First-principles data

1. quartz (SiO2) (#154), point defect Ag(i), charge 0, spin 1/2, about C2 symmetry, nucleus: O with 2 Si at 1.62 to 1.63 Å, 2.96 Å from the atom with the most spin, mean of 2 alike: r2SCAN on HSE06 geometries (remark: this charge is never the stable one; in a test radical the isotropic part was over 25% off the all-electron value) ¹⁷O isotropic hyperfine coupling constant -15.0 MHz, ¹⁷O axial hyperfine parameter b with A∥ = a + 2b -0.93 MHz
2. monoclinic HfO2 (P21/c), interstitial B, charge +2, spin 1/2, about C1 symmetry, nucleus: O with 1 B at 1.44 Å and 3 Hf at 2.15 to 2.26 Å, 1.44 Å from the atom with the most spin: HSE06 hybrid DFT (remark: this charge is never the stable one) ¹⁷O isotropic hyperfine coupling constant -34.4 MHz, ¹⁷O axial hyperfine parameter b with A∥ = a + 2b -10.8 MHz, e²qQ/h for ¹⁷O -2.93 MHz, quadrupolar asymmetry parameter ηQ 0.58, ∫(ρ↑ − ρ↓) dV over the atom's Voronoi cell 0.066 electrons, integrated s spin density inside the atomic PAW sphere 0.004 electrons